Task: estimate the DFT-PBEsol result for CdZn3Ca2Se4Te2 [No. 1].
Answer: directionally averaged hole effective mass (harmonic mean) 0.333 m_e, isotropic shear modulus μ (Hill approximation) 16.86 GPa, Hill Young's modulus EH 44.59 GPa, VRH Poisson's ratio 0.322 and speed of sound (longitudinal, polycrystalline) 3.543 km s⁻¹

Task: estimate the PBEsol+U result for Cd2Mg3ZnTe6 [P1].
Answer: directionally averaged hole effective mass (harmonic mean) 0.283 m_e

Task: estimate the rev-vdW-DF2 result for Al4P3N [No. 160].
Answer: directionally averaged hole effective mass (harmonic mean) 0.367 m_e

Q: What does DFT-PBEsol give for AlLiCs2Cl6 [No. 225] (remark: doubtful)?
A: The directionally averaged hole effective mass (harmonic mean) is 1.367 m_e.

Task: estimate the DFT-PBEsol result for Sn2CdCaO6 [No. 44] (remark: doubtful).
Answer: directionally averaged hole effective mass (harmonic mean) 1.976 m_e

Q: What does DFT-r2SCAN give for Mg2Zn2STe2Se [Pm]?
A: The directionally averaged hole effective mass (harmonic mean) is 0.365 m_e.

Task: estimate the TASK result for HgCd2Be2S5 [No. 160].
Answer: directionally averaged hole effective mass (harmonic mean) 0.588 m_e

Task: estimate the DFT-PBEsol result for NbRb3Se3Te [No. 160].
Answer: directionally averaged hole effective mass (harmonic mean) 1.587 m_e, isotropic shear modulus μ (Hill approximation) 6.27 GPa, Hill Young's modulus EH 16.47 GPa, c11 18.06 GPa, c12 9.99 GPa and c13 13.60 GPa

Q: What does r2SCAN+D3(BJ) give for Sc2Se3 [No. 166]?
A: The directionally averaged hole effective mass (harmonic mean) is 0.733 m_e.

Q: What does revTPSS give for B4CO4 [No. 82]?
A: The directionally averaged hole effective mass (harmonic mean) is 1.600 m_e.

Q: What does r2SCAN+rVV10+SOC give for Rb2AgInBr4 [P2/m] (remark: doubtful)?
A: The directionally averaged hole effective mass (harmonic mean) is 1.423 m_e.

Task: estimate the DFT-PBEsol result for CdTa2O6 [C2/m].
Answer: directionally averaged hole effective mass (harmonic mean) 1.136 m_e, isotropic shear modulus μ (Hill approximation) 48.98 GPa, Hill Young's modulus EH 128.8 GPa, VRH Poisson's ratio 0.314 and speed of sound (longitudinal, polycrystalline) 4.775 km s⁻¹

Q: What does GLLB-SC give for Ba3PCl3 [No. 221]?
A: The directionally averaged hole effective mass (harmonic mean) is 0.462 m_e.

Task: estimate the r2SCAN+D3(BJ)-ATM result for LuCsTeSe [No. 160].
Answer: directionally averaged hole effective mass (harmonic mean) 0.429 m_e

Q: What does DFT-r2SCAN give for Al3In2Sb5 [No. 119]?
A: The directionally averaged hole effective mass (harmonic mean) is 0.146 m_e, the isotropic shear modulus μ (Hill approximation) is 27.98 GPa, the Hill Young's modulus EH is 70.94 GPa, the c11 is 93.96 GPa and the c12 is 21.15 GPa.

Q: What does DFT (LDA) give for AlAuS2 [No. 194]?
A: The directionally averaged hole effective mass (harmonic mean) is 0.604 m_e.

Q: What does DFT-r2SCAN give for CaNa2Cl4 [No. 12] (remark: doubtful)?
A: The directionally averaged hole effective mass (harmonic mean) is 3.461 m_e.

Task: estimate the mBEEF result for AlRbC2O6 [No. 148] (remark: doubtful).
Answer: directionally averaged hole effective mass (harmonic mean) 4.950 m_e

Q: What does DFT (LDA) give for B2Al2PAs3 [No. 8]?
A: The directionally averaged hole effective mass (harmonic mean) is 0.303 m_e.

Q: What does BLYP give for In2NaCsBr4 [No. 10]?
A: The directionally averaged hole effective mass (harmonic mean) is 0.997 m_e.

Task: estimate the DFT (LDA) result for Zn2CdSe2Te [No. 36].
Answer: directionally averaged hole effective mass (harmonic mean) 0.171 m_e

Task: estimate the r2SCAN+SOC result for CaSrBr4 [No. 65].
Answer: directionally averaged hole effective mass (harmonic mean) 2.001 m_e

Q: What does mBJ give for YSbO3 [No. 160] (remark: doubtful)?
A: The directionally averaged hole effective mass (harmonic mean) is 2.664 m_e.

Q: What does MVS give for Cd5S3Te2 [No. 5]?
A: The directionally averaged hole effective mass (harmonic mean) is 0.445 m_e.

Q: What does BEEF-vdW give for Ga2AgLiSe4 [No. 121] (remark: doubtful)?
A: The directionally averaged hole effective mass (harmonic mean) is 0.371 m_e.

Q: What does DFT-r2SCAN give for SrLaAgSe3 [Cmcm]?
A: The directionally averaged hole effective mass (harmonic mean) is 0.763 m_e.

Q: What does r2SCAN+rVV10 give for ZnCd6Te7 [No. 160]?
A: The directionally averaged hole effective mass (harmonic mean) is 0.223 m_e.

Q: What does DFT (LDA) give for Zn2Cs2AsP [No. 12]?
A: The directionally averaged hole effective mass (harmonic mean) is 0.138 m_e and the ΔE_mix vs. P63/mmc CsZnP and P63/mmc CsZnAs is 0.471 meV/atom.

Task: estimate the BEEF-vdW result for Zn2CdMgS4 [No. 8].
Answer: directionally averaged hole effective mass (harmonic mean) 0.473 m_e and ΔE_mix vs. Cm CdZnS2 and Cm MgZnS2 1.857 meV/atom

Q: What does DFT (LDA) give for ZrCaO3 [No. 161] (remark: doubtful)?
A: The directionally averaged hole effective mass (harmonic mean) is 1.938 m_e.

Q: What does AK13 give for ZnMg4O5 [No. 71] (remark: doubtful)?
A: The directionally averaged hole effective mass (harmonic mean) is 2.192 m_e.

Q: What does DFT-PBEsol give for Ca4Sr2TeSe5 [No. 12] (remark: doubtful: it relaxed to a cell whose proportions differ from the given one's by over 8%)?
A: The directionally averaged hole effective mass (harmonic mean) is 0.408 m_e, the isotropic shear modulus μ (Hill approximation) is 30.72 GPa, the Hill Young's modulus EH is 75.79 GPa, the highest phonon frequency at q = 0 for the cell used in the calculation is 246.4 cm-1, the ΔE_mix vs. P-3m1 SrCa2Te3 and P-3m1 SrCa2Se3 is 10.27 meV/atom and the VRH Poisson's ratio is 0.233.